Simulation summary

Task: estimate the r2SCAN+rVV10 result for MoCl5 adsorbed on a full inhibitor layer of C6H6 (bound by C6H6 → C6H5* + ½ H2; 2.7 per nm²) on bare W(110) (1.48 nm² cell) (remark: it binds more strongly between the inhibitors; the adsorbed precursor is ionized, so this holds only at about one per cell).
Answer: smallest separation between an Cl atom of the molecule and an H atom of an inhibitor 2.58 Å, Δz of the precursor's Mo from the undisturbed layer's top heavy atom, positive above it 3.0 Å and net QTAIM (Bader) charge of the adsorbed species -0.83 e